Simulation summary

DFT-HSE06 gives NbW2S6 (space group #8) (in the unit cell of NbW2Se6) a calculated bandgap energy of 0.0 eV.
HSEsol predicts that InN (space group F-43m) has a calculated bandgap energy of 0.5 eV. Experimentally, it has a band gap of 0.61 eV (zincblende, direct).